Calculated properties

r2SCAN run on amorphous-phase InGaZnO₄, O atom (bonded to 1 In, 1 Ga and 2 Zn; 3.01 Å from the defect) at an O vacancy holding one H (charge -1; as H on metal; the missing O was bonded to 3 In; nearest metals In at 1.9 Å, In at 2.0 Å, In at 2.2 Å, Zn at 3.0 Å and In at 3.1 Å) (remark: such values missed their lab check; a learned potential made the glass; it may ionize in a larger cell; metals trap two of the electrons, and in HSE06 such forms are almost never as stable as charge +1) finished: quadrupole coupling C_Q of ¹⁷O = -2.17 MHz, field-gradient asymmetry η = 0.22
HSE06 on r2SCAN geometries run on amorphous In-Ga-Zn oxide (In:Ga:Zn = 2:3:1), O atom (bonded to 2 In and 1 Ga; 2.95 Å from the defect) at an O vacancy (charge 0; the missing O was bonded to 1 In, 1 Ga and 1 Zn; nearest metals Ga at 1.4 Å, Zn at 2.0 Å, In at 2.0 Å, In at 3.3 Å and Zn at 3.4 Å) (remark: such values missed their lab check; a learned potential made the glass) finished: quadrupole coupling C_Q of ¹⁷O = 4.31 MHz
HSE06 on r2SCAN geometries run on amorphous In-Ga-Zn oxide (In:Ga:Zn = 2:1:1), O atom (bonded to 3 In and 1 Ga; 3.26 Å from the defect) at an O vacancy holding two H (charge +2; as one H on metal and a hydroxyl; the missing O was bonded to 3 In; nearest metals In at 1.9 Å, In at 2.1 Å, In at 2.3 Å, In at 3.1 Å and Ga at 3.3 Å) (remark: such values missed their lab check; a learned potential made the glass) finished: quadrupole coupling C_Q of ¹⁷O = -2.24 MHz
r2SCAN with semicore states run on amorphous In-Ga-Zn oxide (In:Ga:Zn = 1:1:4), O atom (bonded to 1 Ga and 2 Zn at 1.81 to 2.02 Å), defect-free, quenched sample 2 (remark: such values missed their lab check; a learned potential made the glass) finished: quadrupole coupling C_Q of ¹⁷O = -4.30 MHz